crystal, space group, system, functional, remark, result
"third intermediate in the aqueous cleavage of the Zn-O bond of Zn(OH)(H2O)2-OZn(OH)(H2O)2 (a cluster model of an oxide of In, Ga, Zn or Sn, such as IGZO or ITO) by two HF", -, "3 further explicit waters, etchant at 1 mol/L, its parts already together, a path on which the metal first binds the new group; at this point: with the bond whole and a new group other than water on the metal", ωB97M-V/SMD//B3LYP-D4, -, Wiberg bond index of the Zn–O bond to the leaving group 0.08; partial charge on the central Zn from IAO population analysis 1.57 e; intrinsic atomic orbital (IAO) charge of the departing oxygen -0.81 e
HfZrO4, Pc, "W on Hf's site next to Y on Zr's site, polar orthorhombic phase, Hf and Zr in alternate (001) planes, charge -1, spin 1, about C1 symmetry, nucleus: O with 1 W at 2.08 Å, 2 Zr at 2.14 to 2.25 Å and 1 Hf at 2.26 Å, 2.08 Å from the atom with the most spin", HSE06, -, ¹⁷O HFC principal value A_ii (lowest in magnitude) 0.01 MHz; ¹⁷O principal hyperfine coupling constant (middle by magnitude) -3.97 MHz; largest-magnitude principal value of the ¹⁷O hyperfine tensor 6.00 MHz; core contribution to the ¹⁷O Fermi contact term 1.66 MHz
the reaction Al(N(CH3)2)2(hfac)* → Al(N(CH3)2)2* + hfac* on Al/Cu-terminated η2-CuAl(001) (axes b < c < a), -, hfac: hexafluoroacetylacetonate, harmonic transition-state theory on r2SCAN+rVV10//rev-vdW-DF2, "the same calculation in rev-vdW-DF2 missed its lab check on barriers; the barrier may be too low, as DFT didn't follow the whole path", "log10 k_fwd (s⁻¹) at 200 °C 2.3; log10 k_fwd (s⁻¹) at 300 °C 4.1; log10 k_fwd (s⁻¹) at 400 °C 5.4; log₁₀(k_−1/s⁻¹), reverse step, per site with θ = 1 for each reacting adsorbate, T = 300 °C 6.8; log10 γ at 300 °C, γ = reaction probability per gas-surface collision 0.0"
additional Ar atom in a-WSi2, -, "in one cell, at the highest saddle of the easiest endless path, with nearby atoms Si 2.39, W 2.39, Si 2.80 Å away, without zero-point energy", PBEsol on rescaled r2SCAN geometries, "not checked against measurements; a site's energy may be too low, if the glass itself settled; a cell of the glass isn't fully settled; the settled glass's own saddles weren't calculated, which makes the barrier unsure; a most stable site has a host atom moved to another place, and a lower one may have been missed; the chain of hops may not join up in DFT; for H in metallic glasses such barriers are mostly above the measured ones; a learned potential made the glass", E_a for diffusion 4.55 eV
α-cristobalite SiO2(101) surface with 4.9 single silanol groups/nm², -, "reaction O-SiH2(NEt2)* + N2H4 → O-SiH2(NHNH2)* + HNEt2 (co-reactant's ligand exchange; following O-H* + SiH2(NEt2)2 → O-SiH2(NEt2)* + HNEt2; the grafted Si is bonded to one O of the surface), simulation box cross-sectional area: 1.63 nm2", transition-state theory on RPBE//r2SCAN+rVV10, r2SCAN+rVV10 missed its lab check on barriers; a higher saddle may lie on the way, decadic logarithm of the unimolecular rate constant (s⁻¹) for reaction of the adsorbed complex at 300 °C 1.9; decadic logarithm of the unimolecular rate constant (s⁻¹) for reaction of the adsorbed complex at 400 °C 3.3
clean wz-ZnO(10-10) surface, -, "ordered monolayer of the thiol C12H23F3S (R-SH → RS* + H*, R = 12,12,12-trifluorododecyl, H* on a surface anion)", BEEF-vdW on rev-vdW-DF2 geometries, "not checked against measurements; a small difference, which magnifies errors", "reaction energy ΔE_r per molecule inserted into the monolayer (from 2.39 to 2.98 molecules/nm², negative if downhill) -2.4 eV; reaction energy ΔE_r per molecule inserted into the monolayer (from 2.98 to 3.98 molecules/nm², negative if downhill) -2.0 eV"
"Ge-Ge bond of Ge(GeH3)2(OH)-GeH3, a cluster model of Ge, cleaved in water by acid hydrolysis with H3O⁺", -, "3 extra explicit H2O, [etchant] = 1 M, direct route, no adduct", LC-ωPBE-D3(BJ)/SMD//B3LYP-D4, "this method missed its lab check; the change with temperature is unreliable; probably too high, as the hydronium must stay beside the bond; ωB97M-V's barriers for Ge and SiGe are far above those from measured etch rates", lg(k/s⁻¹) per bond from Eyring theory at 80 °C and c(etchant) = 1 mol/L -15.4; lg(k/s⁻¹) per bond from Eyring theory at 160 °C and c(etchant) = 1 mol/L -12.0
the reaction MoO2I2* → MoO2I* + I* on Mo(110) precovered with 14.3 Al per nm², -, 1.12 nm² cell, harmonic transition-state theory on RPBE//rev-vdW-DF2, "it may split as it lands; may be too fast, as any rise to the separated fragments isn't counted", log10 k_fwd (s⁻¹) at 200 °C 9.3; log10 k_fwd (s⁻¹) at 300 °C 9.7; log10 k_fwd (s⁻¹) at 400 °C 10.1
gas-phase ligand exchange between Ti(CH3)Cl3 and Zn(C2H5)2 to form Ti(C2H5)Cl3 and Zn(C2H5)(CH3), -, -, ωB97M-V//ωB97X-D3(BJ), not checked against measurements; a lower saddle may exist, enthalpic barrier at 298 K from infinitely separated reactants along the singlet reaction path 20.6 kJ/mol
"H_i defect in amorphous In-Ga-Zn oxide, cation ratio In:Ga:Zn = 1:3:2", -, -, HSE06 (relaxed in HSE06) + transition-state theory with r2SCAN prefactors, "a learned potential made the glass; the activation energy is too high, to judge by measurements", "standard deviation among samples of the activation energy of the defect diffusivity D, charge +1, 100 to 400 °C 0.16 eV"
all-amorphous Al2O3-on-InGaZn4O7 stack, -, O atom (bonded to 3 Al at 1.83 Å; 2.5 Å from the defect's centre; 5.0 Å into the amorphous Al2O3 from the interface) at an O vacancy with added N (charge -1; 5.3 Å into the amorphous Al2O3 from the interface) in a stack, PBEsol ΔSCF on HSE06 geometries, atoms' shifts narrowly missed their lab check; one small model of the interface, "O 1s core-electron binding energy shift (ΔCEBE), zeroed at the interior average of the amorphous Al2O3 film without the defect -1.46 eV; O 1s ΔBE (initial-state part, ref. mean BE inside a-Al2O3 without the defect) -1.42 eV; O 1s CLS, screening part (ref. mean line inside defect-free a-Al2O3) -0.04 eV"
β-silicon nitride, -, "Tc_Si, N↑ − N↓ equivalent to 2 μB at q = -5 and 1 μB at q = -6", HSE06, an unsure charge correction, "total mass-weighted distortion ΔQ (-5/-6) 1.36 amu^½ Å; max. atomic displacement, -5/-6 0.09 Å"
table salt, Fm-3m, [111] tensile deformation with full transverse and shear relaxation, HSE06 on r2SCAN geometries, past the first instability in r2SCAN; on a coarse k-mesh that may miss the band edges, bandgap at the r2SCAN peak stress 3.21 eV
reaction TiCpCl3* → TiCl3* + (Cp)* on Al-terminated γ-TiAl(110) precovered with 6.6 H per nm², -, slab area 1.37 × 10⁻¹⁴ cm² per cell, harmonic transition-state theory on r2SCAN+rVV10//rev-vdW-DF2, "the same calculation in rev-vdW-DF2 missed its lab check on clean surfaces' barriers; the energy of spin polarization is rev-vdW-DF2's; counts from the reactant's rearranged layer; the top may be too high, as its layer is in a higher form than the reactant's; DFT didn't follow the whole path; the slab's lower magnetic state isn't used; may be too fast, as any rise to the separated fragments isn't counted", "base-10 logarithm of the reaction probability per incident gas molecule at 300 °C, if not blocked by the layer 0.0"
gas-phase formation of NiClI and HCl from NiCl2 and HI by protonolysis, -, -, r2SCAN-D4//ωB97X-D3(BJ), the same calculation in ωB97M-V missed its lab check on activation energies; the saddle lies below the separated products, transition-state enthalpy relative to the separated reactants at 298 K for the triplet pathway -41.3 kJ/mol
amorphous In-Ga-Zn oxide (In:Ga:Zn = 1:1:2), -, "O atom (neighbours Zn at 1.82 Å (which has 4 O), Zn at 1.91 Å (4 O), In at 2.14 Å (6 O)), defect-free, quenched sample 8, 1 eV broadening, energy scale calibrated to ZnO's measured peak", r2SCAN with a full core hole, such values missed their lab check; a learned potential made the glass, "E_onset (O K-edge, σ = 0.25 Mb) 531.56 eV; centre of gravity of the oxygen K-edge X-ray absorption spectrum over 528–548 eV 538.63 eV; 1st peak energy in O K-XANES (of 6 peaks) 533.2 eV; O K-edge photoabsorption peak location (no. 2 of 6) 535.2 eV; O K-edge XANES peak position (peak 3 of 6) 536.8 eV; E_peak (O K-edge XAS, peak 4 of 6) 539.9 eV"
In-Ga-O in the amorphous phase (In:Ga at. ratio 1:5), -, "Ga atom (bonded to 5 O at 1.88 to 1.98 Å), melt-quench model no. 5, without defects", r²SCAN, such values missed their lab check; a learned potential made the glass, NQCC C_Q for Ga-71 22.6 MHz; quadrupolar asymmetry parameter η_Q 0.47
slab of Ge(111) whose top-layer atoms are each capped with one H, -, "etch step (*Ge)GeF3 + HCl(g) → *GeH + GeClF3(g) (HCl breaking the last Ge-Ge back bond; once the site has reacted with 2 HF), simulation box with 1.25 nm² in-plane area", r2SCAN+rVV10, may include the relief of strain in an etched pit, zero-point energy correction to the reaction energy from separated reactants to separated products 0.04 eV
InAs(110) clean surface, -, "neutral S atom on As's site, slab model with a 1.57 nm² lateral cell", rev-vdW-DF2//r2SCAN+rVV10, r2SCAN+rVV10 missed its lab check; may include the trapping of the dopant's carrier, "segregation energy from the sixth atomic layer to the top atomic layer, negative if favourable -0.32 eV; 6th-to-2nd-layer segregation energy, negative when segregation is favoured -0.04 eV; ΔE_seg from layer 6 to layer 3, negative when the atom prefers layer 3 0.01 eV; segregation energy from the sixth to the fourth atomic layer, negative if favourable -0.01 eV"
Ag(111)-supported Sn3 cluster, -, minimum-energy piled-up or vertical arrangement, r2SCAN+rVV10, -, "shortest intracluster Sn–Sn distance 2.80 Å; distance to the nearest surface Ag atom 2.75 Å; Q_Bader of the cluster 0.30 e; net spin magnetisation of the cluster by Hirshfeld partitioning 0.0 μB; adhesion energy of the cluster to the support, without cluster relaxation energy (positive = attractive) 3.84 eV"
aminated m-HfO2(001) with 3.8 bridging NH2/nm² and 3.8 bridging OH/nm², -, "O atom (bonded to H and C; donating an H bond to O) of intact adsorbed hexafluoroacetylacetone (enol), adsorption density 0.95 nm⁻²", r2SCAN ΔSCF on r2SCAN+rVV10 geometries, "not checked against measurements; the surface is metastable, as it has a lower form; at best metastable, as a reacted form is lower; a bond of the surface opens", ΔBE of O 1s with respect to O bonded to H and C in isolated gas-phase hexafluoroacetylacetone -2.99 eV; initial-state part of the O 1s shift (relative to O bonded to H and C in gaseous Hhfac) -2.06 eV; final-state (screening) part of the O 1s shift (relative to O bonded to H and C in gaseous Hhfac) -0.93 eV
halite-structured AlN with a cation-site Ca occupancy of 6.25% and compensating nitrogen vacancies making up 2.08% of the N sublattice, -, "relaxed lattice parameters and positions (zero stress), one Al45Ca3N47 SQS, no configurational averaging", r²SCAN, the same calculation in r2SCAN+rVV10 missed its lab check, energy relative to the wurtzite phase 326.3 meV per formula unit
"free-standing (101)-oriented anatase TiO2 film (I41/amd, 6 cation layers thick)", -, "2 × 1 lateral supercell, no passivation, Ca_Ti ×1 and V_O ×1 per 39 Å² cell, dopants in the mid-slab layers", PBEsol on r2SCAN+rVV10 geometries, not checked against measurements, solution energy (taking up rock-salt CaO and giving off rutile TiO2) 1.273 eV per Ca; absolute change on doping in the vacuum-level difference between the two faces 0.04 eV
reaction HCOOH* → HCO* + OH* on Ru(10-15) precovered with 1.2 dmbd per nm², -, "1.69 nm² cell, dmbd: 2,3-dimethylbutadiene", optB88-vdW//rev-vdW-DF2, the same calculation in rev-vdW-DF2 missed its lab check on clean surfaces' barriers, reverse activation energy relative to the separately adsorbed products 1.40 eV